{"formula": "zinc-blende GaP", "sg": "F-43m", "case": "As migration by the vacancy mechanism, path: the lowest for long-range travel, on P's site, paired with a vacancy of P, charge -1", "xc": "r2SCAN", "remark": "a rival form or path lies close; not checked against measurements", "lowest principal component of the activation elastic dipole tensor, transition state minus the orientation average of the ground state (positive if the crystal expands) [eV]": -6.3, "second-largest eigenvalue of the migration dipole tensor P_sad − ⟨Pgs⟩, ground state averaged over its orientations, positive sign for dilation [eV]": 4.5, "maximum eigenvalue of the elastic dipole difference P_saddle − ⟨Pgs⟩, with ⟨ ⟩ the average over orientations (positive = expansive) [eV]": 14.7}
{"formula": "dissociation of adsorbed SiF2CH3 into SiFCH3* and F* on Si-terminated t-WSi2(112) (tetragonal)", "xc": "rev-vdW-DF2", "remark": "this method missed its lab check; the surface itself rearranges; the barrier may be far too high, as the top wasn't joined to the reactant; no saddle, as the path falls straight to the products", "energy of the highest point on the proposed path relative to the adsorbed reactant [eV]": 0.36}
{"formula": "clean amorphous HfO2 after replacing O with 2 Br at 2.5 nm⁻²", "case": "recoil ejection of HfBr from the surface, HfBr (bridging ligands included) kicked normal to and out of the surface, 3 Hf-O, 3 Hf-Br and 1 Br-Hf bonds to the surface, Hf lying 1.62 Å below the top atom, 1.19 nm² lateral cell, 0 K", "xc": "r2SCAN molecular dynamics", "remark": "not checked against measurements; a learned potential made the glass", "outward translational energy of desorbed HfBr4 (estimated, 20.29 eV recoil) [eV]": 2.59, "outward translational energy of desorbed HfBr4 (estimated, 21.07 eV recoil) [eV]": 3.98, "outward translational energy of desorbed HfBr4 (estimated, 26.15 eV recoil) [eV]": 9.66}
{"formula": "Ti2CN", "sg": "I41/amd, tetragonal", "case": "vacancy-assisted Au migration, ordered-alloy cell, substitutional defect at Ti as a complex with a Ti monovacancy", "xc": "optB86b-vdW on r2SCAN geometries", "remark": "the same calculation in r2SCAN missed its lab check", "diffusion activation energy at constant vacancy concentration [eV]": 2.39}
{"formula": "a-Ga-Zn-O (cation ratio Ga:Zn = 1:5)", "case": "Ga atom (with a share of the trapped electrons; neighbours O at 1.85, 1.89 and 1.92 Å; nearest metal Zn at 2.47 Å; 4.17 Å from the defect) at interstitial H (charge -1; as a hydroxyl; nearest metals Zn at 2.4 Å, Ga at 2.4 Å, Zn at 2.5 Å, Zn at 2.7 Å and Zn at 2.7 Å)", "xc": "HSE06 on r2SCAN geometries", "remark": "such values missed their lab check; a learned potential made the glass; metals trap two of the electrons, and in HSE06 such forms are almost never as stable as charge +1; includes a lasting rearrangement of the glass", "⁷¹Ga quadrupole coupling constant (C_Q) [MHz]": -19.3, "asymmetry parameter of the nuclear quadrupole interaction": 0.58}
{"formula": "the reaction NH* + O* → OH* + N* on Al/Cu-terminated θ-CuAl2(101)", "xc": "r2SCAN+rVV10//rev-vdW-DF2", "remark": "the same calculation in rev-vdW-DF2 missed its lab check", "activation energy relative to the separately adsorbed reactants [eV]": 1.45}
{"formula": "Al at the Ge site of monolayer GeS in its puckered, phosphorene-type phase (free-standing)", "xc": "dielectric-dependent range-separated hybrid r2SCAN", "remark": "such values missed their lab check", "trap level Et − Ev (+/0) [eV]": 1.37, "trap depth Ec − Et (+/0) [eV]": 2.09, "vacuum-referenced (+1/0) charge transition level [eV]": -4.77, "trap level Et − Ev (0/−) [eV]": 2.25, "trap depth Ec − Et (0/−) [eV]": 1.21, "vacuum-referenced (0/-1) charge transition level [eV]": -3.89}
{"formula": "Cl/Si(100)-(2×1) with Cl-Si-Si-Cl dimers", "case": "etch step (*O)2(*SiCl)SiCl → the surface without it + SiCl2(g) (SiCl2 leaving, with its neighbour's Cl; O inserted in two of its back bonds), 1.18 nm² surface cell", "xc": "RPBE//r2SCAN+rVV10", "remark": "r2SCAN+rVV10 missed its lab check on barriers; a spin crossing wasn't calculated; for the first to leave a perfect terrace; other bonds change too; the saddle covers only part of the step", "overall activation barrier including desorption (largest uphill energy difference from any state to a later one) [eV]": 2.79}
{"formula": "amorphous In2O3 (a-In2O3)", "case": "O atom (bonded to 4 In at 2.16 to 2.20 Å), pristine structure from quench run 6", "xc": "HSE06 on r2SCAN geometries", "remark": "such values missed their lab check; a learned potential made the glass", "¹⁷O C_Q [MHz]": 1.17}
{"formula": "gaseous SiF3(dmae)", "case": "name: (2-dimethylaminoethoxy)trifluorosilane", "xc": "binary-encounter-Bethe (BEB) theory on G0W0 levels//ωB97X-D3(BJ)", "remark": "not checked against measurements", "electron-impact total ionization cross section (TICS) at 12 eV [Å²]": 0.115, "electron-impact total ionization cross section (TICS) at 15 eV [Å²]": 0.960, "electron-impact total ionization cross section (TICS) at 20 eV [Å²]": 4.46, "electron-impact total ionization cross section (TICS) at 30 eV [Å²]": 10.9, "electron-impact total ionization cross section (TICS) at 50 eV [Å²]": 17.3, "electron-impact total ionization cross section (TICS) at 70 eV [Å²]": 19.4}
{"formula": "decomposition of adsorbed SiI3N(C(CH3)(NCH3))(CH3) to adsorbed SiI2N(C(CH3)(NCH3))(CH3) and adsorbed I over the Co/Si-terminated (110) surface of CoSi2", "xc": "optB88-vdW//rev-vdW-DF2", "remark": "the same calculation in rev-vdW-DF2 missed its lab check; a lower, chelated state may have been missed; the saddle has no imaginary mode on a rigid slab; DFT didn't follow the whole path", "Ea from the adsorbed reactant [eV]": 0.04}
{"formula": "Ir(111) with a (2×2) O adlayer at quarter-monolayer coverage in fcc hollows", "case": "band of the symmetric Pt-C stretch of CH3 bonded to Pt (one mode per cell) at the reacting site after the step Pt(MeCp)Me3 → C9H15Pt* + H* (Pt(MeCp)Me3 dissociates at a C-H bond of the ring's methyl), cell area 1.0 nm²", "xc": "rev-vdW-DF2", "remark": "not checked against measurements; the product may have lower forms", "IR intensity per cell with the field normal to the surface [km/mol]": 2.1}